Computed values

compound & symmetry & case & theory & remark & result \\
\hline
KTeOF$_3$ & No. 4 & substitutional Bi on the Te site, on 1 of 4 sublattice sites & r2SCAN50 & doubtful & computed widest gap near the Fermi level 7.399 eV \\
Cs2PtCl2Br2 & No. 25 & Te substituting for Br, substitution level 1/8 & v2-sregTM & - & net spin moment of the cell 1.023 μB; largest spin moment on one atom 0.347 μB \\